DFT results

r2SCAN meta-GGA run on Nb3Mo2Rh (space group P4/mmm) finished: interband imaginary permittivity ε″ at 0.5 eV = 78, interband imaginary permittivity ε″ at 0.75 eV = 70, interband imaginary permittivity ε″ at 1 eV = 60, interband imaginary permittivity ε″ at 1.25 eV = 53, interband imaginary permittivity ε″ at 1.5 eV = 61, interband imaginary permittivity ε″ at 2 eV = 40
r2SCAN meta-GGA run on PuNa₂S₃ (space group C2/m, #12) finished: shortest Pu–S distance = 2.69 Å, shortest Na–S distance = 2.80 Å